DFT results

Formula  System  Theory  Remark  O K-edge absorption cross section at the 1st of 3 peaks [Mb]  Maximum cross-section σ_max of O K-edge absorption peak 2 of 3 [Mb]  O K-edge absorption cross section at the 3rd of 3 peaks [Mb]
amorphous InGaZnO4 of low density (5.24 g/cm³)  O atom (neighbours In at 1.97 Å (which has 4 O), Zn at 2.01 Å (4 O), In at 2.07 Å (5 O)), defect-free, quenched sample 7, 1 eV broadening, energy scale calibrated to ZnO's measured peak  r²SCAN with half a core hole  not checked against measurements; a learned potential made the glass  0.76  0.85  0.52